At the Boltzmann equation in PET-MAD, on a structure that the potential relaxed and DFT didn't level, ZnIn2SnP4 [I-42m] (temperature: 300) shows a ratio of coherences' conductivity κ_C to total lattice thermal conductivity at 300 K (Boltzmann equation, machine-learned force field) of 0.14 %, a relative weight of the four-phonon channel in the scattering of phonons that carry heat, from MLIP-based Boltzmann transport at 300 K of 20.6 %, a MLIP-BTE mean free path Λ_50 at 50% thermal conductivity accumulation at 300 K of 387.0 nm, an aa component of the lattice thermal conductivity tensor at 300 K (phonon Boltzmann equation, ML interatomic potential) of 37.53 W/(m K), a MLIP-based phonon thermal conductivity in the b direction at 300 K from Boltzmann transport theory of 37.53 W/(m K) and a c-axis lattice thermal conductivity at 300 K from the Boltzmann transport equation with a machine-learned potential of 37.49 W/(m K).
At the r2SCAN meta-GGA level, FeCo6Al5 [Cmmm] shows a mass density of 6.60 g/cm^3, a ΔE vs. competing phases of 31 meV per atom, a cohesive energy of the solid of 4.71 eV/atom and a N(E_F) of 0.31 per eV per atom.
At the G0W0@r²SCAN level, CoGa4Al [I4/mcm] shows a G0W0 electron lifetime at 2 eV of 12.0 fs, an electron λ_inel (2 eV, G₀W₀) of 8.2 nm, an electron λ_inel (5 eV, G₀W₀) of 3.1 nm, a quasihole lifetime at 2 eV from one-shot GW of 5.6 fs and a G0W0 hole inelastic mean free path at 2 eV of 1.5 nm.
According to r2SCAN meta-GGA, HgBeTe2 [I-42d] has a r2SCAN phonon thermal conductivity in the a direction at 300 K from Boltzmann transport theory of 1.73 W/(m K), a lattice thermal conductivity along the b axis at 300 K (BTE, r2SCAN) of 1.73 W/(m K), a κ_L along c at 300 K (r2SCAN-BTE) of 1.58 W/(m K), a Λ_50 at 300 K (phonon BTE, r2SCAN) of 129.5 nm, a Tr(κ_L)/3 of the isotopically pure material at 300 K (BTE, r2SCAN functional) of 1.69 W/(m K) and a 4-phonon to total scattering rate ratio for heat-carrying modes (phonon BTE, r2SCAN, 300 K) of 22.0 %.
At the r²SCAN+rVV10 level, CaScSbTe [P63mc] shows a total magnetic moment per atom of 0.00 Bohr magnetons per atom.
At the r²SCAN with the coupling to phonons level, NiCu3 [Pm-3m] shows a r2SCAN electronic specific heat coefficient γ, including any spin-orbit correction of 4.81 mJ/(mol K²).
According to r2SCAN meta-GGA, Hf2TiN(110) [Cmmm] has an E_vac − E_F of 3.91 eV.
According to Boltzmann equation in r²SCAN+U, SrV2O5 [Pmmn] (remark: without scattering by spins) has a lattice thermal conductivity anisotropy κ_max/κ_min at 300 K (r2SCAN+U, BTE) of 2.19, a lowest directional κ_L at 300 K (r2SCAN+U, phonon BTE) of 4.57 W/(m K) and a κ_l,avg (300 K, phonon BTE, r2SCAN+U) of 7.23 W/(m K).
At the r2SCAN meta-GGA level, Sc4Pd2In5 [Pbam] shows a total magnetic moment per atom of 0.00 Bohr magnetons per atom.
At the evGW0 level, chalcopyrite BeSiAs2 [I-42d] shows a theoretical band gap of 1.96 eV.
According to r2SCAN meta-GGA, K3AuTe [Cmcm] has a theoretical smallest direct band-gap energy E_g,dir of 2.08 eV.
At the r²SCAN, harmonic level, Ni2ZnSi2 [P-3m1] shows a r²SCAN maximum phonon frequency ω_max of 431 cm-1, a lowest phonon frequency at cell-doubling wave vectors from r2SCAN (negative values denote imaginary modes) of 72 cm-1, an upper-to-lower edge frequency ratio of the lowest phonon band gap (r2SCAN, 1 if no gap) of 1.33 and a volumetric lattice heat capacity C_V/V at 298 K from r2SCAN harmonic phonons of 2.962 MJ/(m³·K).